Computed values

- Ti8CN7 in Fm-3m, at T = 300 K: r2SCAN (remark: metallic, and in good metals electrons carry most of the heat; the lattice part leaves out scattering by electrons, so may be too high) electronic thermal conductivity κe at room temperature estimated using the Wiedemann-Franz law 35 W/mK, phononic part of the thermal conductivity 45 W/mK, isotopically pure lattice thermal conductivity 49 W/mK, κL at 100 nm grain size 17 W/mK, thermal diffusivity of the lattice 14 mm²/s, CV 3.15 MJ/(m³ K), heat-capacity-weighted anharmonic linewidth-to-frequency ratio in percent 1.0
- WMo in Fd-3m, at 300 K: r2SCAN (remark: metallic, and in good metals electrons carry most of the heat; the lattice part leaves out scattering by electrons, so may be too high) electronic thermal conductivity κe at room temperature estimated using the Wiedemann-Franz law 120 W/mK, phononic part of the thermal conductivity 41 W/mK, isotopically pure lattice thermal conductivity 51 W/mK, κL at 100 nm grain size 21 W/mK, thermal diffusivity of the lattice 17 mm²/s, CV 2.46 MJ/(m³ K), heat-capacity-weighted anharmonic linewidth-to-frequency ratio in percent 0.11
- ω-Hf, at T = 300 K: r2SCAN (remark: metallic, and in good metals electrons carry most of the heat; the lattice part leaves out scattering by electrons, so may be too high) electronic thermal conductivity κe at room temperature estimated using the Wiedemann-Franz law 20 W/mK, lattice thermal conductivity along the a axis 6.6 W/mK, κph ∥ b 6.6 W/mK, LTC along the c-axis 16 W/mK; vs experimental value: Hf (P63/mmc): thermal conductivity 22.9 W/(m K), thermal conductivity 23 W/(m K) (total, at twice the Debye temperature)
- Pt6Si5 in P21/m, at T = 300 K: r2SCAN (remark: metallic, and in good metals electrons carry most of the heat; the lattice part leaves out scattering by electrons, so may be too high) PBEsol Wiedemann-Franz electronic thermal conductivity κel at room temperature 17 W/mK, lattice thermal conductivity κL of an individual 100 nm crystallite along the a axis 1.5 W/mK, intragrain lattice thermal conductivity along b for a grain size of 100 nm 1.6 W/mK, lattice contribution to the thermal conductivity along c within one grain of size 100 nm 1.4 W/mK